ε-iron monosilicide, neutral Si on the Fe site, supercell size: 32 atoms, chemical potential limit: Si-rich | PBEsol | E_form 0.33 eV